With PW91, we obtain for a 2D form of S$_{6}$Sn$_{2}$Zr (both in-plane lattice constants changed by +1%) a calculated E$_{g}$ (direct) of 1.255 eV. Calculations on MoS$_{3}$SeTa (P-6m2) with PBE+D3(BJ) yield a calculated electronic band gap of 0.00 eV. Calculations on CoFe$_{2}$Ni$_{3}$Pd$_{2}$ (Pmm2) with EAM (force field) (remark: without LO-TO splitting) yield an ω$_{max}$(Γ) of 278 cm^-1. With PBE+rVV10L, we obtain for Bi$_{3}$OTe$_{2}$ (P-3m1) (remark: doubtful: it includes the strain energy of another functional's geometry) a ΔE$_{f}$ of -0.32 eV per atom. With PBE+D3, we obtain for Br$_{2}$NNa$_{4}$P (P3m1) (remark: doubtful: it includes the strain energy of another functional's geometry) a ΔE$_{f}$ of -0.95 eV per atom. With MACE-MPA-0 (machine-learned potential), we obtain for Hg4SSeTe2 (P3m1) an elastic constant C$_{44}$ of 12.02 GPa, a Poisson's ratio (Voigt–Reuss–Hill average) of 0.339, a polycrystalline P-wave velocity of 2.770 km/s, a polycrystalline shear wave velocity of 1.368 km/s and a Debye temperature from elastic wave velocities of 142.5 K. With DFT (PBEsol), we obtain for BaBiCdF (P4/nmm) a volumetric mass density of 7.626 g cm⁻³, a mean nearest-neighbour distance of 2.828 angstrom, an a-axis length of 4.633 angstrom, a lattice constant c of 9.692 angstrom and an average Bi-site bond length (4 nearest neighbors) of 2.978 angstrom. Calculations on Ti5NbN6 (P-3m1) with DFT (PBEsol) yield a volume per atom of 9.5 Å^3/atom. With DFT (PBEsol), we obtain for As$_{4}$Ga$_{5}$Sb (Cm) (-1.5% strain applied along the [010] axis) a longest Sb–neighbour distance in the first coordination sphere of 2.622 angstrom and a mean lateral strain ε$_{lat}$ of 0.345 %. Calculations on PbLi$_2$NAs (No. 123) (+1% (001) biaxial strain) with DFT (PBE) yield an a-axis length of 4.208 angstrom, a lattice constant c of 4.711 angstrom, a volumetric mass density of 6.172 g cm⁻³, a mean nearest-neighbour distance of 2.328 angstrom, a minimum first-shell coordination distance d$_{min}$ of Pb of 2.356 angstrom and a longest Pb–neighbour distance in the first coordination sphere of 2.356 angstrom. With MACE-MPA-0+D3(BJ) (machine-learned potential), we obtain for BrCl$_{3}$Na$_{4}$ (I4/mmm) (+1.5% biaxial strain parallel to (100), zero out-of-plane strain) a strain-induced change in total energy of 1.888 meV atom⁻¹ and a mean in-plane stress (negative in compression) of 0.844 GPa. With MACE-MPA-0 (machine-learned potential), we obtain for AuCuSn$_{2}$ (P-3m1) (+3% biaxial strain parallel to (0001)) a volume per atom of 22.4 Å^3/atom. Calculations on Nb$_{4}$Ru$_{7}$Ta$_{3}$ (P4mm) (+0.75% biaxial strain parallel to (001)) with DFT (PBE) yield a relative change in the (001) interplanar spacing of -0.979 %. With DFT (PBE), we obtain for HgSeSn$_{2}$Te$_{2}$ (P3m1) a density of states N(E) averaged over approximately E$_{F}$ ± 0.2 eV of 0.411 states/eV per atom, an elastic constant C$_{11}$ of 51.01 GPa, an elastic constant C$_{12}$ of 38.58 GPa, an elastic constant C$_{13}$ of 32.54 GPa, an elastic constant C$_{33}$ of 57.09 GPa and an elastic constant C$_{44}$ of -10.52 GPa. Calculations on Hg$_{2}$S$_{6}$SeZn$_{5}$ (R3m) (-1.5% biaxial strain parallel to (0001)) with Stillinger-Weber (force field) yield a volume per atom of 21.3 Å^3/atom. Calculations on Mo$_{3}$SeTe$_{7}$W (P3m1) (+3% strain applied along the [11-20] axis) with rev-vdW-DF2 yield an a-axis length of 3.514 angstrom, a lattice constant c of 27.72 angstrom, a volumetric mass density of 7.947 g cm⁻³, a mean nearest-neighbour distance of 2.696 angstrom, a minimum first-shell coordination distance d$_{min}$ of W of 2.724 angstrom and a longest W–neighbour distance in the first coordination sphere of 2.746 angstrom.